Simulation summary

Compound, Space group, Method, Effective mass of electrons [m_e]
Ba6Bi2AsN, No. 14, r²SCAN+rVV10, 0.34
cobaltite (CoAsS), -, r2SCAN meta-GGA, 2.50
Cs2UBr6Cl, No. 148, r²SCAN+U, 6.40
NaBaNiH3, P63/mmc, r2SCAN meta-GGA, 0.49
CsLiSi2O5, P21, r2SCAN meta-GGA, 0.48
C16H12BClN2, No. 4, r²SCAN+rVV10, 4.10
(NH4)2HAsO4, P21/c, r²SCAN+rVV10, 0.51
Sr2Cr2OSe2F2, No. 139, r2SCAN meta-GGA, 0.84
CsCaAsS4, No. 11, r²SCAN+rVV10, 0.96
α-NaFeO2-type SrHfN2, R-3m, r2SCAN meta-GGA, 0.29
GdCd4O(BO3)3, No. 8, r2SCAN meta-GGA, 0.41
C11H11N3, C2, r²SCAN+rVV10, 4.40
BaMn2PN, No. 63, r2SCAN meta-GGA, 0.87
SrGaAlTe4, P4/nbm, r²SCAN+rVV10, 0.27
La2MgNbO6, R-3, r2SCAN meta-GGA, 15.00
FeAlO(PO4), P21/c, r²SCAN+U, 1.10